formula, case, method, remark, "O 1s binding energy (referenced to the vacuum level of the adsorbate-free surface, calibrated to one measured line) [eV]", oxygen 1s core-electron binding energy shift (ΔCEBE) from the same level in the substrate [eV]
bare monoclinic HfO2(001), "surface O atom (bonded to 2 Hf; 0.1 Å below the adsorbate-free surface's top heavy atom) beside intact adsorbed SiMe3(NHSiMe3), coverage 0.95 per nm²", HSE06 ΔSCF on r2SCAN+rVV10 geometries, "its lab check passed, but had no case like this; the surface is metastable, as it has a lower form; at best metastable, as a reacted form is lower; a bond of the surface opens", 534.86, -1.18
amorphous SiO2 with 2.1 OSiMe3 and 2.1 OH per nm², "O atom (in C4H13HfO4; bonded to C and Hf; one of 3 alike) of reacted Hf(OMe)4 (turned into C4H13HfO4 (with H from the slab, on O)), coverage 0.69 per nm²", HSE06 ΔSCF on r2SCAN+rVV10 geometries, "its lab check passed, but had no case like this; one small patch, and a learned potential made the glass; the surface is metastable, as it has a lower form; other products may be lower", 535.65, -1.89